SevenNet-l3i5 (machine-learned potential) gives a neutral tin-site vacancy (next to 4 Al, 1 Ga and 4 Mn) in Mn2GaAlSn2 (space group P4mm) (24-atom supercell, referenced to the pure elements) a formation energy E_f of 1.5 eV.

PBEsol gives neutral carbon on the silicon site (3-fold site) in Si2CGe (space group P3m1) (simulation box of 36 atoms) a near-Fermi-level density of states (DOS, window half-width ≈ 0.4 eV) of 0.241 states/eV per atom.

PBEsol+D3 predicts that a (110)-oriented surface of 3C-carborundum (space group F-43m) (6.2-Å-thick slab passivated with hydrogen) has a calculated minimum direct band gap of 2.435 eV. Experiment gives bulk SiC (cubic, F-43m) a smallest direct gap of 6.0 eV (300 K).

PBE gives SrCa3Hg2Sn2 (space group P-4m2) an E_form of -0.7 eV per atom.

PBE+U predicts that a (100)-oriented surface of ramsdellite manganese(IV) oxide (space group Pnma) (18.1 Å thick film) (remark: not the ground state; doubtful: it includes the strain energy of another functional's geometry) has a surface energy per unit area of 1.2 J/m2.

PBE predicts that a slab cut parallel to the (001) plane of Fe (elemental iron) (approximately 9 Å thick, with Cu on the outermost Fe sites) has an electron work function of 4.4 eV.

PBEsol predicts that CuIr (space group P4/mmm) has an average volume per atom of 13 Å³/atom.

PBEsol gives KLuF4 (potassium lutetium tetrafluoride) (space group R-3m) an arithmetic mean of the Voigt and Reuss shear moduli of 30.66 GPa, a polycrystalline Young's modulus (Hill) of 78.16 GPa, an elastic stiffness coefficient c11 of 112.8 GPa, an elastic stiffness coefficient c12 of 52.04 GPa, an elastic stiffness coefficient c13 of 31.26 GPa and an elastic stiffness coefficient c33 of 79.85 GPa.

HSE06@PBE predicts that a neutral tin-site vacancy in a sheet of BaSnF4 (barium tin tetrafluoride) (simulation box of 24 atoms) has a calculated HOMO-LUMO energy gap ΔE_HL of 2.459 eV.

PBE predicts that the (11-20) surface of Nb3CN2 (space group P-6m2) (4.5 Å film) has a mean nearest-neighbour (NN) spacing of 2.106 angstrom, a slab thickness between the outermost nuclei of 2.814 angstrom and a shortest nearest-neighbor distance of 2.056 angstrom.

PBEsol predicts that a (100)-oriented surface of α-cristobalite-like carbon dioxide (8.1 Å thick film) has a surface energy per unit area of 0.1 J/m2.

PBEsol predicts that CsNdTe2 (space group R-3m) (remark: not the ground state) has a near-Fermi-level density of states (DOS, window half-width ≈ 0.2 eV) of 1.690 states/eV per atom, a Fermi velocity averaged over the Fermi surface of 0.526 10⁵ m/s, an electron spin polarization in an energy window around E_F of 99.77 % and a largest on-site spin moment of 2.988 μB.

r²SCAN gives the neutral germanium self-interstitial in ordered Ge0.25Si0.75 (space group Pmma) (simulation box of 32 atoms) a calculated maximum gap around the Fermi energy of 0.460 eV and a calculated HOMO-LUMO energy gap ΔE_HL of 0.000 eV.

r²SCAN gives PdPtAs4 (space group P21/c) a mean interatomic distance between platinum and its 6 nearest neighbouring atoms of 2.511 angstrom and a mean interatomic distance between palladium and its 6 nearest neighbouring atoms of 2.515 angstrom.

r²SCAN gives a (010)-oriented surface of SnGeSi4 (space group Imm2) (18.0-Å-thick slab passivated with hydrogen) a distance between the slab's top and bottom atomic planes, not counting H of 16.22 angstrom and a closest contact distance among atoms other than hydrogen of 2.355 angstrom.

PBE0@PBE predicts that a (100)-oriented surface of Ga2Al3P3As2 (space group Imm2) (5.9 Å thick film) has a calculated band gap of 1.7 eV.